Calculated properties

## a-As2Se3, reaction As-Se + H2O → As-OH + H-Se of one molecule with one As-Se bond, at one 2.4 Å bond picked as typical, with the attacked As bonded to 3 Se, and the leaving Se to 1 Se and 1 As at an angle of 97° to the bond, with the molecule beside it, before it reacts
r2SCAN+rVV10 results
remark: a learned potential made the glass
As···Se separation of the attacked centre and the leaving atom: 2.40 angstrom
interatomic distance from the attacked As center to the O of the reacting molecule: 5.87 angstrom
O(molecule)–H(transferred) distance: 0.97 angstrom
distance between the leaving-group selenium and the transferring hydrogen: 5.23 angstrom